## α-cristobalite SiO2(101) with 4.9 single silanols per nm², band of the Si-O stretch of O bonded to Hf and Si (mixed with the Hf-O stretch of O bonded to Hf and Si; one mode per cell) at the reacting site before the step Hf-O-H* + GaMe3 → Hf-O-GaMe2* + CH4 (earlier: HfCl4 binds at O-H and loses Cl as HCl, then H2O replaces the grafted group's Cl with OH, releasing HCl (three times)), 1.6 nm² cell
rev-vdW-DF2 results
remark: not checked against measurements
IR intensity per cell with the field normal to the surface: 360 km/mol